Simulation summary

Formula  System  Theory  Remark  Result
InGaZnO4 (amorphous)  O atom (bonded to 1 In, 1 Ga and 2 Zn at 1.90 to 2.23 Å), undefected host, quenched structure no. 3  r2SCAN with semicore states  such values missed their lab check; a learned potential made the glass; the sign means little, as η is near 1  nuclear quadrupole coupling constant C_Q of ¹⁷O 1.92 MHz
amorphous oxide with a metal composition of In:Ga:Zn = 2:2:1  O atom (bonded to 1 In, 1 Ga and 1 Zn; to 2 In, 1 Ga and 1 Zn without the defect; 3.72 Å from the defect) at interstitial H (charge -1; as a hydroxyl; nearest metals Zn at 2.5 Å, Ga at 2.5 Å, In at 2.7 Å, Ga at 2.8 Å and Ga at 2.8 Å)  LAK on r2SCAN geometries  such values missed their lab check; a learned potential made the glass; metals trap two of the electrons, and in HSE06 such forms are almost never as stable as charge +1  nuclear quadrupole coupling constant C_Q of ¹⁷O 4.88 MHz
aluminium antimonide (AlSb)  As substitutional on Al (AsAl), 1 × 10²⁰ neutral defects per cubic centimeter  r2SCAN + T-matrix and Boltzmann transport  this method missed its lab check  mean phonon relaxation rate due to defect scattering at 0.5 THz 0.32 ns⁻¹; mean phonon relaxation rate due to defect scattering at 1 THz 9.6 ns⁻¹; mean phonon relaxation rate due to defect scattering at 1.5 THz 170 ns⁻¹; mean phonon relaxation rate due to defect scattering at 2 THz 73 ns⁻¹; mean phonon relaxation rate due to defect scattering at 3 THz 45 ns⁻¹
the reactant complex of the gas-phase addition MoO2Cl2 + CH3OH → MoO(CH3O)(OH)Cl2  singlet  PBE0-D3(BJ)//ωB97X-D3(BJ)  not checked against measurements  H − H(separated reactants) at 298 K -41.5 kJ/mol